Calculated properties

Compound, Space group, Theory, Result, measured
NiK₂Cl₄, P4/mmm, DFT-LDA, elastic tensor component C33 33.53 GPa; elastic tensor component C44 12.44 GPa; ν (Hill average) 0.255; polycrystalline longitudinal elastic wave velocity v_l 3.705 km s⁻¹; transverse acoustic velocity v_T in polycrystalline form 2.124 km s⁻¹; Debye temperature derived from elastic moduli 239.4 K, -
Os₃As₂, P-3m1, HSE06 hybrid DFT, elastic tensor component C33 297.6 GPa; elastic tensor component C44 116.2 GPa; ν (Hill average) 0.362; polycrystalline longitudinal elastic wave velocity v_l 4.758 km s⁻¹; transverse acoustic velocity v_T in polycrystalline form 2.213 km s⁻¹; Debye temperature derived from elastic moduli 298.9 K, -
AlB₂, P6/mmm, DFT (PBEsol), elastic tensor component C33 393.5 GPa; ν (Hill average) 0.218; polycrystalline longitudinal elastic wave velocity v_l 10.79 km s⁻¹; transverse acoustic velocity v_T in polycrystalline form 6.481 km s⁻¹; Debye temperature derived from elastic moduli 1046 K, -
BaZnAg3, I4mm, HSE06 hybrid DFT, elastic tensor component C33 58.38 GPa; elastic tensor component C44 16.57 GPa; ν (Hill average) 0.397; polycrystalline longitudinal elastic wave velocity v_l 2.853 km s⁻¹; transverse acoustic velocity v_T in polycrystalline form 1.178 km s⁻¹; Debye temperature derived from elastic moduli 135.9 K, -
Ba2ZnCu, P4/mmm, DFT (PBEsol), elastic tensor component C33 42.50 GPa; elastic tensor component C44 14.70 GPa; unscreened plasma energy averaged over polarisation directions 4.791 eV; in-plane Drude plasma frequency 4.779 eV; intraband plasma frequency ω_p (E ∥ c) 4.814 eV; direction-averaged resistivity scaling figure of merit (ρ_0λ) 10.68 10⁻¹⁶ Ω m², -
hexagonal La₂O₃, -, DFT (PBEsol), elastic tensor component C33 133.8 GPa; elastic tensor component C44 64.57 GPa; ν (Hill average) 0.342; polycrystalline longitudinal elastic wave velocity v_l 5.192 km s⁻¹; transverse acoustic velocity v_T in polycrystalline form 2.547 km s⁻¹; Debye temperature derived from elastic moduli 337.9 K, Debye temperature 433 K
PdCoGe₂Si₂, R-3m, DFT (PBEsol), elastic tensor component C33 150.3 GPa; elastic tensor component C44 41.52 GPa; unscreened plasma energy averaged over polarisation directions 4.601 eV; in-plane Drude plasma frequency 4.871 eV; intraband plasma frequency ω_p (E ∥ c) 4.008 eV; direction-averaged resistivity scaling figure of merit (ρ_0λ) 17.34 10⁻¹⁶ Ω m², -
Ga₂ZnRh₃, P4/mmm, DFT (PBEsol), elastic tensor component C33 313.9 GPa; elastic tensor component C44 102.8 GPa; ν (Hill average) 0.307; polycrystalline longitudinal elastic wave velocity v_l 5.594 km s⁻¹; transverse acoustic velocity v_T in polycrystalline form 2.951 km s⁻¹; Debye temperature derived from elastic moduli 414.8 K, -
NiIrLa, P-6m2, GAM, elastic tensor component C33 109.9 GPa; elastic tensor component C44 33.53 GPa; unscreened plasma energy averaged over polarisation directions 1.505 eV; in-plane Drude plasma frequency 1.327 eV; intraband plasma frequency ω_p (E ∥ c) 1.808 eV; direction-averaged resistivity scaling figure of merit (ρ_0λ) 65.90 10⁻¹⁶ Ω m², -
Sr₃P₂, P-3m1, DFT (PBEsol), elastic tensor component C33 35.22 GPa; elastic tensor component C44 32.31 GPa; ν (Hill average) 0.292; polycrystalline longitudinal elastic wave velocity v_l 4.182 km s⁻¹; transverse acoustic velocity v_T in polycrystalline form 2.265 km s⁻¹; Debye temperature derived from elastic moduli 243.3 K, -
InAuTe₂, I-42m, DFT (PBEsol), elastic tensor component C33 27.22 GPa; elastic tensor component C44 2.71 GPa; ν (Hill average) 0.329, -
Sn₂PtBaSi, I4mm, DFT (PBEsol), elastic tensor component C33 124.0 GPa; elastic tensor component C44 46.89 GPa; highest Gamma-point phonon wavenumber of the calculated cell 328.4 1/cm; ΔH_mix relative to BaPtSn₃ (I4mm) and BaPtSi₃ (I4mm) 22.02 meV atom⁻¹; ν (Hill average) 0.274; polycrystalline longitudinal elastic wave velocity v_l 3.982 km s⁻¹, -